Computed values

Ti6Bi2P in P-62m by r²SCAN → net magnetic moment 0.0 μB/atom
CsLiLa2S4 in No. 63 by r²SCAN+rVV10 → net magnetic moment 0.0 μB/atom
BaLa2O4 in No. 227 by HSE06 → net magnetic moment 0.0 μB/atom
AgCuGa2O4 in P-6m2 by r²SCAN → net magnetic moment 0.0 μB/atom
YAl2Si2 in P-3m1 by r²SCAN → net magnetic moment 0.0 μB/atom
Sn4TeSe3 in No. 6 by r²SCAN+rVV10 → net magnetic moment 0.0 μB/atom
ferrous niobate (FeNb2O6) in No. 60 by r²SCAN+U (remark: the magnetic order is undecided) → net magnetic moment 0.0 μB/atom
Sr2SnS4 in No. 40 by r²SCAN → net magnetic moment 0.0 μB/atom
Gd3TaO7 in Cmcm by r²SCAN (remark: the magnetic order is undecided) → net magnetic moment 0.6 μB/atom
CuZn2AlTe4 in I-42m by r²SCAN+rVV10 → net magnetic moment 0.0 μB/atom
aluminium oxide hydroxide (AlO(OH)) in No. 36 by r²SCAN+rVV10 → net magnetic moment 0.0 μB/atom
Ta2Cr3B4 in C2/m by r²SCAN → net magnetic moment 0.0 μB/atom
ErInO3 in P63cm by HSE06 (remark: 4f moments left out) → net magnetic moment 0.0 μB/atom
CaCr3O(PO4)3 in P21/m by HSE06 (remark: the magnetic order is undecided) → net magnetic moment 0.0 μB/atom
MnPdSb6 in No. 12 by r²SCAN → net magnetic moment 0.0 μB/atom
MgCd2S3 in No. 44 by r²SCAN+rVV10 → net magnetic moment 0.0 μB/atom
Cu2AlBS4 in I-4 by r²SCAN → net magnetic moment 0.0 μB/atom
NaVO2 in R-3m by r²SCAN (remark: the magnetic order is undecided) → net magnetic moment 0.0 μB/atom
BaIn2Sb4 in No. 62 by r²SCAN+rVV10 → net magnetic moment 0.0 μB/atom
Ti5GaSb2 in No. 140 by r²SCAN → net magnetic moment 0.0 μB/atom
Sc4Sn3 in No. 220 by r²SCAN → net magnetic moment 0.0 μB/atom
Mg2Pt3O8 in R-3m by r²SCAN → net magnetic moment 0.0 μB/atom
MgMn2SnO6 in No. 146 by r²SCAN+U → net magnetic moment 0.8 μB/atom
HfZrMn4 in No. 186 by r²SCAN → net magnetic moment 0.0 μB/atom